{"formula": "a rearranged form of bare C54-TiSi2(001), after adsorbing 3.8 O per nm²", "case": "1.57 nm² cell", "xc": "r²SCAN+rVV10", "remark": "a rebuilt layer, which a real surface needn't reach; from a provisional projection", "ICOHP before modification, averaged over the intact back bonds to the Si and Ti neighbors of surface Ti that goes on to bind 1 added O [eV]": -1.73, "average ICOHP of intact back bonds to Si and Ti after modification, for surface Ti bonded to 1 added O [eV]": -1.66}